Calculated properties

Calculations on a cubic TiRu(100)/orthorhombic Bi$_2$Al$_4$O$_9$(010) junction with r²SCAN+rVV10 (remark: this method failed a lab check: work of separation) yield an interface separation energy of 3.02 J/m². With r²SCAN+rVV10 with HSE06 band edges, we obtain for monolayer MoTe2 on Cr(100) (remark: the sheet didn't stay whole; this method failed a lab check: a barrier's change between two contacts, against spectra) a Schottky barrier Φ$_n$ of 0.680 eV and a Schottky barrier Φ$_p$ of 0.696 eV. With r²SCAN+rVV10, we obtain for a cubic Cu(100)/hexagonal AgAlO$_2$(10$\bar{1}$0) junction (remark: this method failed a lab check: work of separation) an interface separation energy of 1.57 J/m². Calculations on a monoclinic Ga$_4$GeO$_8$(001)/cubic InP(110) junction with r²SCAN+rVV10 yield an interface separation energy of 0.736 J/m², a shortest nearest-neighbor distance across the interface of 1.66 Å and an interfacial dipole shift of 0.783 eV.